Computed values

Crystal & System & Theory & Remark & Result \\
\hline
a-InGaZnO (In:Ga:Zn = 1:2:1) & Zn atom (bonded to 4 O; 3.75 Å from the defect) at interstitial H (charge +1; as a hydroxyl; nearest metals Zn at 2.3 Å, Ga at 2.5 Å, In at 2.7 Å, Zn at 2.8 Å and Ga at 3.0 Å) & DFT-r2SCAN & such values missed their lab check; a learned potential made the glass; includes a lasting rearrangement of the glass & ⁶⁷Zn quadrupolar coupling constant C_Q 18.5 MHz; η (EFG) 0.51 \\
a-InGaZnO (In:Ga:Zn = 2:1:2) & Zn atom (bonded to 4 O; 3.54 Å from the defect) at an O vacancy holding one H (charge +1; as H on metal; the missing O was bonded to 3 In; nearest metals In at 2.1 Å, In at 2.1 Å, In at 2.6 Å, In at 3.3 Å and Zn at 3.5 Å) & HSE06 on r²SCAN geometries & such values missed their lab check; a learned potential made the glass & ⁶⁷Zn quadrupolar coupling constant C_Q 16.4 MHz \\
low-density amorphous structure of InGaZnO4 at 5.53 grams per cubic centimetre & Zn atom (bonded to 4 O; 3.63 Å from the defect) at an O vacancy (charge 0; the missing O was bonded to 3 In and 1 Ga; nearest metals In at 2.2 Å, Ga at 2.2 Å, In at 2.4 Å, In at 2.8 Å and In at 3.0 Å) & HSE06 on r²SCAN geometries & such values missed their lab check; a learned potential made the glass & ⁶⁷Zn quadrupolar coupling constant C_Q 27.0 MHz \\
a-InGaZnO (In:Ga:Zn = 4:1:1) & Zn atom (bonded to 5 O; 2.33 Å from the defect) at interstitial H (charge +1; as a hydroxyl; nearest metals Zn at 2.3 Å, In at 2.6 Å, Ga at 2.7 Å, In at 2.7 Å and In at 2.9 Å) & HSE06 on r²SCAN geometries & such values missed their lab check; a learned potential made the glass; includes a lasting rearrangement of the glass & ⁶⁷Zn quadrupolar coupling constant C_Q 9.4 MHz \\
amorphous In-Ga-Zn oxide (In:Ga:Zn = 5:1:6) & Zn atom (bonded to 4 O; to 5 O without the defect; 1.90 Å from the defect) at an O vacancy (charge 0; the missing O was bonded to 1 In, 1 Ga and 2 Zn; nearest metals Ga at 1.7 Å, In at 1.8 Å, Zn at 1.9 Å, Zn at 2.8 Å and Zn at 2.9 Å) & DFT-r2SCAN & such values missed their lab check; a learned potential made the glass & ⁶⁷Zn quadrupolar coupling constant C_Q -12.6 MHz; η (EFG) 0.68 \\
amorphous In-Ga-Zn oxide (In:Ga:Zn = 2:1:1) & Zn atom (bonded to 4 O at 1.89 to 2.04 Å) (the lower in coupling of 2 such), defect-free, quenched sample 7 & DFT-r2SCAN & such values missed their lab check; a learned potential made the glass & ⁶⁷Zn quadrupolar coupling constant C_Q -23.7 MHz; η (EFG) 0.47 \\
a-InGaZnO (In:Ga:Zn = 1:1:2) & Zn atom (bonded to 4 O; 3.46 Å from the defect) at an O vacancy (charge +2; the missing O was bonded to 2 Ga and 1 Zn; nearest metals Ga at 2.1 Å, Zn at 2.4 Å, Zn at 3.1 Å, Ga at 3.2 Å and Zn at 3.5 Å) & HSE06 on r²SCAN geometries & such values missed their lab check; a learned potential made the glass & ⁶⁷Zn quadrupolar coupling constant C_Q 21.3 MHz \\
a-InGaZnO (In:Ga:Zn = 10:1:1) & Zn atom (bonded to 5 O; 3.62 Å from the defect) at an O vacancy (charge 0; the missing O was bonded to 4 In; nearest metals In at 1.7 Å, In at 2.3 Å, In at 2.6 Å, In at 2.7 Å and Ga at 3.4 Å) & HSE06 on r²SCAN geometries & such values missed their lab check; a learned potential made the glass; it may ionize in a larger cell & ⁶⁷Zn quadrupolar coupling constant C_Q 16.4 MHz \\
a-InGaZnO (In:Ga:Zn = 1:1:4) & Zn atom (bonded to 5 O at 2.00 to 2.41 Å), defect-free quenched configuration #3 & HSE06 on r²SCAN geometries & such values missed their lab check; a learned potential made the glass & ⁶⁷Zn quadrupolar coupling constant C_Q 18.2 MHz \\
a-InZnO (In:Zn = 1:5) & Zn atom (bonded to 4 O; to 5 O without the defect; 2.62 Å from the defect) at interstitial H (charge -1; as H on metal; nearest metals Zn at 1.7 Å, Zn at 1.9 Å, In at 2.5 Å, Zn at 2.6 Å and Zn at 2.7 Å) & LAK on r²SCAN geometries & such values missed their lab check; a learned potential made the glass; usually not the lowest form at this charge & ⁶⁷Zn quadrupolar coupling constant C_Q -11.6 MHz \\
amorphous In-Ga-Zn oxide (In:Ga:Zn = 4:2:3) & Zn atom (bonded to 4 O at 1.92 to 2.10 Å), defect-free, quenched sample 2 & HSE06 on r²SCAN geometries & such values missed their lab check; a learned potential made the glass & ⁶⁷Zn quadrupolar coupling constant C_Q 28.1 MHz \\
amorphous Ga-Zn oxide (Ga:Zn = 1:5) & Zn atom (bonded to 3 O; 3.73 Å from the defect) at an O vacancy (charge 0; the missing O was bonded to 4 Zn; nearest metals Zn at 1.4 Å, Zn at 1.9 Å, Zn at 1.9 Å, Ga at 3.3 Å and Zn at 3.5 Å) & HSE06 on r²SCAN geometries & such values missed their lab check; a learned potential made the glass; the sign means little, as η is near 1 & ⁶⁷Zn quadrupolar coupling constant C_Q -48.6 MHz \\
a-InGaZnO (In:Ga:Zn = 3:1:2) & Zn atom (bonded to 4 O at 1.94 to 2.03 Å), defect-free quenched configuration #3 & DFT-r2SCAN & such values missed their lab check; a learned potential made the glass & ⁶⁷Zn quadrupolar coupling constant C_Q 21.0 MHz; η (EFG) 0.67 \\
a-InZnO (In:Zn = 1:1) & Zn atom (bonded to 4 O at 1.93 to 2.07 Å), defect-free quenched configuration #3 & LAK on r²SCAN geometries & such values missed their lab check; a learned potential made the glass & ⁶⁷Zn quadrupolar coupling constant C_Q 15.6 MHz \\
amorphous In-Ga-Zn oxide (In:Ga:Zn = 1:3:6) & Zn atom (bonded to 5 O; 3.68 Å from the defect) at an O vacancy holding one H (charge -1; as H on metal; the missing O was bonded to 1 In, 1 Ga and 2 Zn; nearest metals Ga at 1.9 Å, Zn at 2.0 Å, Zn at 2.3 Å, In at 2.9 Å and Zn at 3.5 Å) & DFT-r2SCAN & such values missed their lab check; a learned potential made the glass; it may ionize in a larger cell; metals trap two of the electrons, and in HSE06 such forms are almost never as stable as charge +1; the sign means little, as η is near 1 & ⁶⁷Zn quadrupolar coupling constant C_Q -7.0 MHz; η (EFG) 0.98 \\
a-InGaZnO (In:Ga:Zn = 2:2:1) & Zn atom (bonded to 4 O at 1.88 to 2.12 Å), defect-free quenched configuration #2 & HSE06 on r²SCAN geometries & such values missed their lab check; a learned potential made the glass; the sign means little, as η is near 1 & ⁶⁷Zn quadrupolar coupling constant C_Q -23.7 MHz \\
a-GaZnO (Ga:Zn = 5:1) & Zn atom (bonded to 4 O at 1.92 to 2.08 Å) (the lower in coupling of 2 such), defect-free quenched configuration #2 & DFT-r2SCAN & such values missed their lab check; a learned potential made the glass & ⁶⁷Zn quadrupolar coupling constant C_Q -14.2 MHz; η (EFG) 0.85 \\
a-InGaZnO (In:Ga:Zn = 2:1:3) & Zn atom (bonded to 4 O at 1.92 to 2.07 Å) (the highest in coupling of 3 such), defect-free quenched configuration #2 & r²SCAN with semicore states & such values missed their lab check; a learned potential made the glass & ⁶⁷Zn quadrupolar coupling constant C_Q 25.2 MHz \\
amorphous In-Zn oxide (In:Zn = 1:3) & Zn atom (bonded to 4 O; to 5 O without the defect; 2.65 Å from the defect) at an O vacancy holding one H (charge -1; as H on metal; the missing O was bonded to 1 In and 3 Zn; nearest metals Zn at 1.5 Å, Zn at 1.7 Å, Zn at 1.8 Å, Zn at 2.6 Å and Zn at 2.9 Å) & HSE06 on r²SCAN geometries & such values missed their lab check; a learned potential made the glass; metals trap two of the electrons, and in HSE06 such forms are almost never as stable as charge +1 & ⁶⁷Zn quadrupolar coupling constant C_Q 19.9 MHz \\
a-InGaZnO (In:Ga:Zn = 1:3:2) & Zn atom (bonded to 4 O; 2.56 Å from the defect) at interstitial H (charge -1; as a hydroxyl; nearest metals Zn at 2.6 Å, Ga at 2.6 Å, Ga at 2.7 Å, In at 3.3 Å and In at 3.3 Å) & DFT-r2SCAN & such values missed their lab check; a learned potential made the glass; metals trap two of the electrons, and in HSE06 such forms are almost never as stable as charge +1 & ⁶⁷Zn quadrupolar coupling constant C_Q -21.1 MHz; η (EFG) 0.50 \\
a-InGaZnO (In:Ga:Zn = 5:1:3) & Zn atom (bonded to 4 O; 3.95 Å from the defect) at interstitial H (charge -1; as a hydroxyl; nearest metals Zn at 2.5 Å, Zn at 2.6 Å, Zn at 2.6 Å, In at 2.9 Å and In at 2.9 Å) & DFT-r2SCAN & such values missed their lab check; a learned potential made the glass; metals trap two of the electrons, and in HSE06 such forms are almost never as stable as charge +1; includes a lasting rearrangement of the glass & ⁶⁷Zn quadrupolar coupling constant C_Q 23.6 MHz; η (EFG) 0.63 \\
amorphous In-Ga-Zn oxide (In:Ga:Zn = 3:1:1) & Zn atom (bonded to 4 O at 1.95 to 2.04 Å), defect-free, quenched sample 4 & r²SCAN with semicore states & such values missed their lab check; a learned potential made the glass & ⁶⁷Zn quadrupolar coupling constant C_Q -15.0 MHz \\